Simulation summary

When the (10-10) surface of wurtzite CdS [P63mc] (18.2 Å film) is calculated with DFT-PBE, the mean distance to the nearest neighbour is 2.532 Å, the distance between the film's outermost nuclei is 16.17 Å and the shortest distance between two atoms is 2.436 Å.
When the (11-20) surface of InGaNAs [R3m, no. 160] (film thickness 5.6 Å) is calculated with DFT-PBE, the mean distance to the nearest neighbour is 2.175 Å, the distance between the film's outermost nuclei is 4.815 Å and the shortest distance between two atoms is 1.923 Å.
We ran DFT-PBEsol on a slab model of the (100) surface of indium aluminum nitride In$_2$AlN$_3$ (~10 Å thick, indexed on the ordered crystal's axes, outermost In replaced by Sb) and found that its calculated band gap is 1.83 eV.
When a neutral Zn antisite on the Te site (Zn$_{Te}$) (site 5 of 6) in magnesium zinc telluride MgZn$_2$Te$_3$ [P3m1, no. 156] (36-atom supercell) is calculated with HSE03 (remark: doubtful: the moment doesn't fit the electron count, so bands are partly filled on this k-mesh), the calculated widest gap near the Fermi level is 0.767 eV, the calculated gap between filled and empty levels is 0.000 eV, the net spin moment of the cell is 1 μB and the largest spin moment on one atom is 0.108 μB.
We ran PET-OMat-S (machine-learned potential) on MgCd2ZnS4 [I-4] and found that its volume is 23.8 Å³/atom.
We ran DFT-PBEsol on the (111) surface of Au [Im-3m, no. 229] (film thickness 9.4 Å) and found that its density of states within about 0.2 eV of the Fermi level is 0.348 states/eV per atom.
We ran DFT-PBE on ordered InP$_{0.5}$Sb$_{0.5}$ [R3m, no. 160] and found that its formation energy is -0.12 eV/atom.
We ran DFT-PBE on the (110) surface of titanium silicide TiSi [Fm-3m, no. 225] (film thickness 5.4 Å) and found that its work function is 4.46 eV.
When HfCo2Si [P4/mmm] is calculated with DFT-PBEsol, the bulk modulus is 198 GPa.
When the (11-20) surface of Si$_3$GeSn$_2$ [P3m1, no. 156] (4.2 Å thick hydrogen-passivated film) is calculated with DFT (LDA), the calculated band gap is 1.96 eV.
We ran DFT-r2SCAN on the (100) surface of HfZr3N4 [Imm2] (4.7 Å film) and found that its density of states within about 0.2 eV of the Fermi level is 0.621 states/eV per atom.
When a slab model of the (11-20) surface of tungsten phosphide WP (ca. 10 Å thick, outermost phosphorus exchanged for antimony) is calculated with WC, the work function is 4.50 eV.
When the (100) surface of ZrO2 [P42/nmc] (5.4 Å film) is calculated with DFT-PBE, the surface energy is 1.57 J/m2. Experiment gives ZrO2 (tetragonal, P42/nmc) a mean surface energy of 0.9 J/m² (nanostructure, surface enthalpy, nanocrystalline samples, area from XRD crystallite size, oxide melt solution calorimetry).
When a two-dimensional (2D) nanosheet of cerium lanthanum telluride CeLaTe$_6$ [Amm2, no. 38] (1-layer-thick film) is calculated with PBE+D3 (remark: doubtful), the density of states within about 0.2 eV of the Fermi level is 0.674 states/eV per atom and the spin polarisation near the Fermi level is 55.30 %.
We ran DFT (LDA) on the Pt-Pd compound Pt$_5$Pd$_3$ [P2/m, no. 10] (remark: doubtful) and found that its density of states within about 0.4 eV of the Fermi level is 1.488 states/eV per atom.
We ran rVV10 on a two-dimensional (2D) nanosheet of β-MgCl$_2$ (1-layer-thick film) and found that its cleavage energy is 0.22 J/m2.